Simulation summary

## hydroxylated rutile SnO2(110) with 4.7 terminal OH and 4.7 μ-OH per nm², reaction O-H* + SnI4 → O-SnI3* + HI (first ligand exchange), 1.29 nm² cell
rev-vdW-DF2//r2SCAN+rVV10 results
remark: r2SCAN+rVV10 missed its lab check on barriers; a higher saddle may lie on the way; no saddle was found; other bonds change too; sensitive to the slab's thickness
transition-state energy relative to the adsorbed state: 1.16 eV

## gas-phase reaction MgCp2(C2H4) → MgCp2 + C2H4
ωB97M-V//PBE0-D3(BJ) results
remark: not checked against measurements; a ligand is only loosely held
bond-breaking enthalpy at 298 K: 4.7 kJ mol⁻¹
Gibbs free energy of reaction at 298 K and 1 bar: -26 kJ mol⁻¹
Gibbs free energy of reaction at 500 K and 1 bar: -52 kJ mol⁻¹
Gibbs free energy of reaction at 700 K and 1 bar: -78 kJ mol⁻¹

## Mo(NH)Br3* → MoNBr3* + H* on the Mo/N-terminated β-Mo2N(001) surface
optB88-vdW//rev-vdW-DF2 results
remark: the same calculation in rev-vdW-DF2 missed its lab check; the program warned about an electronic state
activation energy (E_a) relative to the adsorbed reactant state: 1.04 eV

## interstitial hydrogen in amorphous indium gallium oxide (In:Ga = 2:1), mean over samples, Fermi level at the conduction band minimum, against ½H2
DFT (r2SCAN) results
remark: a learned potential made the glass; the activation energy is too high, to judge by measurements
E_f + E_m (lowest formation energy, long-range migration barrier), q = +1: -0.03 eV

## gaseous CH2NMe2, name: dimethylaminomethyl radical
ωB97M-V//ωB97X-D3(BJ) results
remark: the ion is at best metastable
adiabatic electron affinity: -0.33 eV

## gaseous TiCl(OH), name: chloro(hydroxo)titanium
CCSD(T)//ωB97X-D3(BJ) results
remark: not checked against measurements
vertical IE: 7.71 eV
adiabatic ionization energy (AIE): 7.47 eV
electron affinity (vertical): 0.87 eV
adiabatic electron affinity: 0.90 eV
vertical detachment energy (VDE) of the anion: 0.93 eV

## Yb-doped wurtzite GaN with Yb on 25% of cation sites, stress-free, one quasi-random Ga36Yb12N48 cell, single domain
DFT (r2SCAN) results
remark: not checked against measurements
piezoelectric constant e33: 1.52 C/m2
piezoelectric constant e31: -0.56 C/m2
piezoelectric constant e15: -0.28 C/m2
effective thin-film piezoelectric coefficient e31,f: -1.25 C/m2

## body-centered tetragonal In, r2SCAN structure
PBEsol + Boltzmann transport with a constant mean free path results
remark: not checked against measurements
transverse orbital magnetoresistance Δρ/ρ at Bλ = 100 T nm (averaged over three axes): 0.84 %
transverse orbital magnetoresistance Δρ/ρ at Bλ = 1000 T nm (averaged over three axes): 18 %
three-axis-averaged longitudinal orbital magnetoresistance at Bλ = 100 T·nm: 0.37 %
three-axis-averaged longitudinal orbital magnetoresistance at Bλ = 1000 T·nm: 7.2 %

## amorphous InGaZnO_x (In/Ga/Zn molar ratio 1/3/2), O atom (bonded to 2 Ga and 1 Zn at 1.87 to 1.98 Å), defect-free, quenched sample 3
r2SCAN with semicore states results
remark: such values missed their lab check; a learned potential made the glass
C_Q (e²qQ/h) of ¹⁷O: 6.24 MHz

## pre-reactive complex in the gas-phase insertion reaction of InCl3 with SiF2 to give In(SiClF2)Cl2, singlet
PBE0-D3(BJ)//ωB97X-D3(BJ) results
remark: not checked against measurements
298 K enthalpy referenced to the isolated reactants: -51.1 kJ mol⁻¹

## a free-standing (-201) film of 6 cation layers cut from β (C2/m) Ga2O3, indexed on a 12.2 × 3.0 × 5.8 Å cell, 2×1 cell, with 2 NH3 taken up on each face per 45 Å² cell
r2SCAN+rVV10 results
remark: not checked against measurements; sensitive to the arrangement of H; the k-mesh can miss a band edge
ionisation energy I (mean of top and bottom faces): 4.52 eV
mean of the top- and bottom-surface EAs: 1.44 eV
calculated electronic band gap (counting any surface states): 3.09 eV

## amorphous In-Zn oxide (In:Zn = 1:3), O atom (bonded to 1 In and 2 Zn; 2.80 Å from the defect) at interstitial H (charge -1; as H on metal; nearest metals Zn at 1.8 Å, Zn at 1.9 Å, In at 2.1 Å, Zn at 2.9 Å and Zn at 3.0 Å)
LAK on r2SCAN geometries results
remark: such values missed their lab check; a learned potential made the glass; usually not the lowest form at this charge
C_Q (e²qQ/h) of ¹⁷O: 3.85 MHz

## Pt (Fm-3m), kink in the {100}-microfaceted close-packed step (A step) on the (111) surface, unreconstructed, from the vicinal (15 13 23) surface with kinks 12.5 Å apart and terraces 9.1 Å wide, for the Pt atom with 6 neighbours within 3.32 Å
DFT-PBEsol results
outward displacement from the bulk position normal to the vicinal surface: -0.23 Å
mean bond strain with respect to the bulk crystal: -3.8 %
mean energy of the filled d states (E_F set to zero): -2.55 eV

## gas-phase reaction Zn(OtBu)2 → Zn(OH)(OtBu) + Me2C=CH2
PBE0-D3(BJ) results
remark: not checked against measurements
reaction enthalpy at 298 K: 64.0 kJ mol⁻¹
ΔrS(298 K, 1 bar): 192 J/(mol K)

## H atom transfer from adsorbed CH2CHCHC to the Si-terminated NbSi2(10-12) surface, leaving CHCHCHC*
rev-vdW-DF2 results
remark: not checked against measurements
surface reaction energy ΔE, each adsorbate in its own cell: -0.45 eV

## 3C-SiC (F-43m) with Bi on 3.7% of the C sites (1.8×10²¹ cm⁻³), periodic array of neutral dopants, at the undoped r2SCAN lattice, no spin-orbit coupling
TASK on r2SCAN geometries results
remark: not checked against measurements; the valence band edge is ill-defined
calculated centre of gravity of the impurity band in the band gap above the top of the valence band: 0.65 eV
calculated lower edge of the in-gap impurity band relative to the VBM: 0.21 eV
calculated upper edge of the dopant-induced band in the gap with respect to the valence-band maximum: 1.06 eV
fractional occupation of the impurity band in the band gap: 100 %
in-gap IB weight on Bi: 31 %
fraction of the in-gap impurity band localized on the nearest neighbors of Bi: 15 %

## splitting of a free SO2F2 molecule into neutral SO2F and F fragments
ωB97M-V//ωB97X-D3(BJ) results
remark: not checked against measurements
bond dissociation energy at 0 K: 4.52 eV

## CH2CHCH2/Ru(0001) adsorption system
rev-vdW-DF2 results
shortest C-Ru distance (adsorbate C, surface Ru): 2.13 Å
longest carbon-hydrogen bond length in the adsorbate: 1.14 Å
carbon–carbon bond length in the adsorbate: 1.45 Å

## La-doped wurtzite Al0.83Sc0.17N with La on 12.5% of cation sites, stress-free, one quasi-random Al34Sc8La6N48 cell, uniform polarization reversal through the layered hexagonal structure
DFT-PBEsol results
remark: the same calculation in r2SCAN+rVV10 missed its lab check; real films switch at far lower fields
intrinsic E_c from the steepest slope of the path (forward): 20.4 MV/cm
intrinsic coercive field from the maximum slope of the switching path, backward: 25.3 MV/cm

## HfF4 adsorbed on β-Si3N4(0001) with 6.0 NH2 and 6.0 NH per nm², coverage 0.67 per nm², intact
RPBE-D3//r2SCAN+rVV10 results
remark: not checked against measurements
electronic adsorption energy ΔE_ads, exothermic negative: -1.34 eV

## gas-phase dissociative electron attachment e⁻ + TaCl4(dmp) → TaCl3(dmp)⁻ + Cl, dmp: 3-dimethylaminopropyl
PBE0-D3(BJ)//ωB97X-D3(BJ) results
remark: not checked against measurements
0 K thermochemical threshold energy: 2.72 eV

## an adlayer of atomic F on Al/Co-terminated CoAl(110), 0.91 nm² cell
RPBE//rev-vdW-DF2 results
remark: not checked against measurements; the surface itself rearranges; at best metastable in rev-vdW-DF2
mean energy of formation per adsorbate from F2(g) at 15.4 per nm²: -3.17 eV

## an isolated pair of neutral S and Lu atoms, lowest electronic state found
scalar-relativistic r2SCAN results
E(HOMO) at a distance of 0.6 Å: -5.46 eV
E(HOMO) at a distance of 0.7 Å: -4.22 eV
E(HOMO) at a distance of 0.8 Å: -3.13 eV
E(HOMO) at a distance of 0.9 Å: -4.01 eV
E(HOMO) at a distance of 1 Å: -3.69 eV
E(HOMO) at a distance of 1.1 Å: -3.05 eV

## NiAl (Pm-3m), dissolved Mg, rich limits set by the pure elements or spontaneous vacancies, ignoring other compounds
optB86b-vdW on r2SCAN geometries results
remark: the same calculation in r2SCAN missed its lab check; this route is in doubt
equilibrium activation energy for diffusion by the Ni vacancy mechanism, relative to its most stable site (Ni-rich limit): 6.00 eV
Ni-rich equilibrium activation enthalpy of diffusion via V_Al, with its most stable site as the zero of energy: 2.59 eV
Al-rich equilibrium activation enthalpy of diffusion via V_Ni, with its most stable site as the zero of energy: 2.81 eV
equilibrium activation energy for diffusion by the Al vacancy mechanism, relative to its most stable site (Al-rich limit): 3.65 eV